Calculated properties

When the reaction Ru(dmbd)(CO)2* → Ru(CO)2* + dmbd* on Ru(0001) (dmbd: 2,3-dimethylbutadiene) is calculated with r2SCAN+rVV10//rev-vdW-DF2 (remark: the same calculation in rev-vdW-DF2 missed its lab check; an earlier saddle may be higher; only an estimate, as no saddle converged), the barrier height from the adsorbed reactant to the transition state is 1.35 eV. When the reaction H2O* → OH* + H* on Mo(110) precovered with 2.7 CH2CHCH2 per nm² (1.12 nm² cell) is calculated with RPBE//rev-vdW-DF2, the barrier height from the adsorbed reactant to the transition state is 0.40 eV, the activation barrier for the back reaction starting from separately adsorbed products is 1.57 eV and the coverage-induced shift of the transition-state energy from its clean-surface value, both relative to the gas phase is 0.06 eV. When the surface reaction Rh(CH2CHCH2)_ads → Rh(CH2CHCH)_ads + H_ads on single-crystal Rh(111) is calculated with rev-vdW-DF2 (remark: this method missed its lab check), the barrier height from the adsorbed reactant to the transition state is 0.58 eV. We ran r2SCAN+rVV10//rev-vdW-DF2 on the surface reaction IrO2_ads → IrO_ads + O_ads on single-crystal Ir(111) (remark: the same calculation in rev-vdW-DF2 missed its lab check) and found that its barrier height from the adsorbed reactant to the transition state is 0.68 eV. We ran optB88-vdW//rev-vdW-DF2 on CH3CHCHC* dissociation to CH3CCHC* and H* on NiSi(010) with mixed Ni/Si termination (indexed with b < a < c) (remark: the same calculation in rev-vdW-DF2 missed its lab check) and found that its barrier height from the adsorbed reactant to the transition state is 1.35 eV. We ran optB88-vdW//rev-vdW-DF2 on the dissociation of cyclo[C(CH2)CHCHCHCH]* into cyclo[C(CH)CHCHCHCH]* and H* on the Si-terminated PtSi(011) surface (axes b < a < c) (remark: the same calculation in rev-vdW-DF2 missed its lab check) and found that its barrier height from the adsorbed reactant to the transition state is 2.03 eV and its transition-state energy relative to the gas-phase reactant is -0.74 eV. We ran optB88-vdW//rev-vdW-DF2 on AlCl3F* → AlCl3* + F* on the Al-terminated RuAl(100) surface (remark: the same calculation in rev-vdW-DF2 missed its lab check) and found that its barrier height from the adsorbed reactant to the transition state is 0.65 eV. We ran rev-vdW-DF2 on loss of one H atom from adsorbed CH4 to the surface, forming CH3* and H*, on Si-terminated MoSi2(112) in the tetragonal phase (remark: this method missed its lab check) and found that its barrier height from the adsorbed reactant to the transition state is 1.44 eV and its transition-state energy relative to the gas-phase reactant is 1.30 eV. We ran rev-vdW-DF2 on the reaction Mo(N(CH3)2)(NH)* → Mo(N(CH3)2)N* + H* on Mo/N-terminated β-Mo2N(001) (remark: this method missed its lab check) and found that its barrier height from the adsorbed reactant to the transition state is 1.24 eV. When the reaction Ta((CH3)3CN)(N(CH3)2)3(NH2)* → Ta((CH3)3CN)(N(CH3)2)3(NH)* + H* on N-terminated ε-TaN(10-11) is calculated with r2SCAN+rVV10//rev-vdW-DF2 (remark: the same calculation in rev-vdW-DF2 missed its lab check), the barrier height from the adsorbed reactant to the transition state is 0.81 eV.